Calculations on D022 vanadium trialuminide with PBEsol+DMFT yield a max. long-lived d moment (PM state) of 0.143 Bohr magnetons, a max. instantaneous d moment of 1.845 Bohr magnetons and a quasi-particle mass in units of the bare band mass of 1.261.

Calculations on rhombohedral Se$_{3}$Ti$_{2}$ (R-3c) ((0001) plane strained biaxially by -0.5%) with PBEsol+DMFT yield a max. long-lived d moment (PM state) of 0.293 Bohr magnetons, a max. instantaneous d moment of 1.558 Bohr magnetons and a quasi-particle mass in units of the bare band mass of 1.311.

With PBEsol+DMFT, we obtain for orthorhombic RhRu (Pmmn) a max. long-lived d moment (PM state) of 0.128 Bohr magnetons, a max. instantaneous d moment of 1.608 Bohr magnetons and a quasi-particle mass in units of the bare band mass of 1.206.

Calculations on MoCo3 (P63/mmc) (on the lattice of MoRh3) with PBEsol+DMFT yield a max. long-lived d moment (PM state) of 0.483 Bohr magnetons, a max. instantaneous d moment of 1.867 Bohr magnetons and a quasi-particle mass in units of the bare band mass of 1.980.

With PBEsol+DMFT, we obtain for löllingite (iron diarsenide) a max. long-lived d moment (PM state) of 0.190 Bohr magnetons and a max. instantaneous d moment of 1.604 Bohr magnetons.

With PBEsol+DMFT, we obtain for cubic perovskite SrFeO3 (Pm-3m) a max. long-lived d moment (PM state) of 3.703 Bohr magnetons and a max. instantaneous d moment of 3.871 Bohr magnetons.

Calculations on orthorhombic MgO$_{3}$V (Cmcm) with PBEsol+DMFT yield a max. long-lived d moment (PM state) of 1.011 Bohr magnetons and a max. instantaneous d moment of 1.585 Bohr magnetons.

With PBEsol+DMFT, we obtain for antiperovskite AgMn$_{3}$N (remark: not the ground state) a max. long-lived d moment (PM state) of 3.511 Bohr magnetons and a max. instantaneous d moment of 3.678 Bohr magnetons.

With PBEsol+DMFT, we obtain for rhombohedral GePt$_{2}$SiTi$_{2}$ (R3m) ((0001) plane strained biaxially by -1%) a max. long-lived d moment (PM state) of 0.020 Bohr magnetons and a max. instantaneous d moment of 1.577 Bohr magnetons.

Calculations on cubic Mn$_{4}$TaTi (F-43m) with PBEsol+DMFT yield a max. long-lived d moment (PM state) of 0.580 Bohr magnetons, a max. instantaneous d moment of 2.057 Bohr magnetons and a quasi-particle mass in units of the bare band mass of 1.553.

With PBEsol+DMFT, we obtain for tetragonal Al$_{2}$CuMn (P4/mmm) a max. long-lived d moment (PM state) of 2.122 Bohr magnetons and a max. instantaneous d moment of 2.645 Bohr magnetons.

Calculations on tetragonal Ti$_{4}$Zn (I4/mmm) ((100) plane strained biaxially by -1.2%) with PBEsol+DMFT yield a max. long-lived d moment (PM state) of 0.241 Bohr magnetons, a max. instantaneous d moment of 1.716 Bohr magnetons and a quasi-particle mass in units of the bare band mass of 1.224.